orthorhombic Ta5Ag3 (Cmm2) | PET-MAD-S 1.6 (machine-learned potential) | lowest optical-branch frequency at the BZ center (negative for an imaginary mode) 15.55 cm-1
trigonal Ta4V6GeSi (P-3m1) | PET-OMAD-S (machine-learned potential) | lowest optical-branch frequency at the BZ center (negative for an imaginary mode) 89.49 cm-1